Calculated properties

Calculations on Zr₂MoWSi₈ (space group C222) with TPSS (remark: doubtful: it includes the strain energy of another functional's geometry) yield a formation energy per atom of -0.5 eV per atom.